Calculated properties

Q: What does vdW-DF2 give for GeI4 adsorbed on the clean Cu(111) surface (coverage 1.14 per nm², reacted: split into GeI (on Cu) and 3 × I (on Cu), 3 Ge-I bonds opened)?
A: The shortest bond length between an Ge atom of the adsorbate and an Cu atom of the surface is 2.49 Å.